Simulation summary

monoclinic CsAgS₃ (C2/c, no. 15), (001) plane strained biaxially by -1%; HSE; calculated band-gap energy 2.4 eV
cubic Mg₆Si₂NF (Fm3̄m, no. 225), (111) plane strained biaxially by -0.8%; TPSS; strain energy per atom 0.996 meV/atom; mean in-plane stress (negative in compression) -1.199 GPa
tetragonal MnFe₂PtNi₂ (P4mm, no. 99); MACE-MPA-0 (machine-learned potential); bulk elastic modulus 167 GPa
monoclinic YSc₂In₂N₅ (C2/m, no. 12); r²SCAN; directionally averaged hole effective mass (harmonic mean) 0.573 m₀; energy per atom referenced to the Imm2 atomic arrangement -5.449 meV/atom
rhombohedral BaScIn₂O₆ (R3̄, no. 148); r²SCAN; theoretical density 5.448 g/cc; average nearest-neighbor distance 2.171 Å; unit cell dimension a 5.915 Å; c 15.33 Å; average In-site bond length (3 nearest neighbors) 2.116 Å
orthorhombic ordered Cu₂Cd₀.₅Hg₀.₅Br₄ (Amm2, no. 38); SCAN+rVV10 (remark: doubtful: it includes the strain energy of another functional's geometry); formation enthalpy -0.6 eV per atom
monoclinic ordered Zr₀.₅Ti₀.₅O₂ (P2₁, no. 4), +3.38% [010]/[001] shear strain; r²SCAN; strain energy per atom 3.182 meV/atom; shearing stress (τ) 2.893 GPa
triclinic KPH (P1, no. 1); GGA-PBEsol; modulus of rigidity (Hill average) 4.49 GPa; VRH Young's modulus 11.82 GPa; Voigt-Reuss-Hill Poisson ratio ν_VRH 0.316; aggregate compressional wave velocity V_P 3.185 km/s; shear sound speed (polycrystalline) 1.653 km/s
tetragonal ordered Hg₀.₅Cd₀.₅S₀.₇₅Te₀.₂₅ (P4mm, no. 99); TPSS; mean density of states in a window of roughly ±0.2 eV centred on E_F 0.173 states/eV per atom
monoclinic Lu₂SSe₂ (C2, no. 5); GGA-PBEsol (remark: doubtful: it relaxed to a cell whose proportions differ from the given one's by over 8%); directionally averaged hole effective mass (harmonic mean) 0.332 m₀; energy per atom referenced to the Immm atomic arrangement -1.837 meV/atom
PuCo2 (Fd-3m); WC (remark: doubtful); magnetic moment 1.1 μB/atom
trigonal CuAlW₂O₈ (P3̄m1, no. 164); GGA-PBEsol; median optical excitation energy 6.955 eV
cubic Sr₂MnNbO₆ (Fm3̄m, no. 225), input cell with Fm-3m symmetry; AM05 (remark: doubtful: it includes the strain energy of another functional's geometry); formation enthalpy -2.6 eV per atom
monoclinic CdAl₂O₄ (P2₁/m, no. 11); GGA-PBEsol; cell volume per atom 10 Å3/atom
trigonal MoIrCuAl₅ (P3m1, no. 156); HSE; calculated band-gap energy 0.0 eV
trigonal ordered MgS₀.₂₅Se₀.₇₅ (P3m1, no. 156); HSE03; calculated direct band gap 3.581 eV
Fe3Co (Immm); r²SCAN; mean density of states in a window of roughly ±0.2 eV centred on E_F 0.368 states/eV per atom; average Fermi velocity 5.265 10⁵ m/s; spin polarisation near the Fermi level -32.70 %; maximum atom-resolved spin moment 2.842 μ_B
tetragonal Au₂NiSn (P4/mmm, no. 123); GAM (remark: without LO-TO splitting); top zone-centre optical mode 165 cm^-1
PbFI, 2D form, uniaxial strain of -1% in the sheet plane, transverse to the shortest primitive vector; LDA (VWN); calculated band-gap energy 2.1 eV
trigonal Ti₂SiMoC₄ (P3m1, no. 156), (0001) plane strained biaxially by -3%; GGA-PBEsol; mean density of states in a window of roughly ±0.4 eV centred on E_F 0.360 states/eV per atom; strain energy per atom 22.70 meV/atom; mean in-plane stress (negative in compression) -10.39 GPa
rhombohedral InGa₂B₂Bi₅ (R3m, no. 160), +3.6% biaxial (0001) strain at constant perpendicular cell length; r²SCAN; average nearest-neighbor distance 2.601 Å; shortest In nearest-neighbour distance 2.889 Å; longest In–X distance (X = first-shell neighbor) 2.957 Å
Sb2STe2 (P2/m), -2% uniaxial strain along [010]; HLE17; energy at which optical absorption first reaches 10 per micrometre 1.127 eV; spectral reflectance at 589 nm 60.50 %; refractive index n (λ = 589 nm) 5.109; optical constant k at λ = 589 nm 3.797; refractive index n (λ = 193 nm) 1.167; optical constant k at λ = 193 nm 1.462
tetragonal MnPtNi₂ (P4/mmm, no. 123), 2.5 GPa; r²SCAN; calculated band-gap energy 0.0 eV
tetragonal Ti₂FePdSb₂ (I4̄2d, no. 122), 5 GPa; PET-OMAD-S (machine-learned potential); cell volume per atom 17 Å3/atom
rhombohedral CdBi₂S₄ (R3̄m, no. 166), uniaxially strained by +1.5% along [11̄00], zero transverse strain; HSE06+D3; calculated band-gap energy 1.6 eV
orthorhombic Li₅MnPt₆ (Immm, no. 71), spins antiparallel between neighbouring (110) planes; r²SCAN (remark: doubtful: it includes the strain energy of another functional's geometry); total energy relative to the ferromagnetically initialized calculation -3.37 meV per Mn atom
tetragonal AuNi₂VS₄ (P4̄2m, no. 111), in the AgNi₂VS₄ lattice; GGA-PBEsol; mean density of states in a window of roughly ±0.2 eV centred on E_F 0.856 states/eV per atom; spin polarisation near the Fermi level -32.32 %; maximum atom-resolved spin moment 0.420 μ_B
rhombohedral Tl₃WO₃F₃ (R3, no. 146), 8 GPa; TASK (remark: doubtful); electron effective mass m* 1.40 m₀
cubic Y₃Tl (Pm3̄m, no. 221), (111) plane strained biaxially by -0.75%; LDA; mean density of states in a window of roughly ±0.2 eV centred on E_F 1.469 states/eV per atom; average Fermi velocity 2.312 10⁵ m/s; strain energy per atom 0.997 meV/atom; mean in-plane stress (negative in compression) -0.874 GPa
tetragonal ordered Hf₀.₂Zr₀.₈N (I4/mmm, no. 139), (001) plane strained biaxially by +2.4%; LDA; cell volume per atom 12 Å3/atom
tetragonal CeMnCuGe₂ (I4̄m2, no. 119); MS-PBEl; maximum atom-resolved spin moment 3.516 μ_B
monoclinic RhAgP₂O₈ (C2/m, no. 12), +3% biaxial (001) strain at constant perpendicular cell length; MACE-MPA-0 (machine-learned potential); strain energy per atom 11.72 meV/atom; mean in-plane stress (negative in compression) 4.495 GPa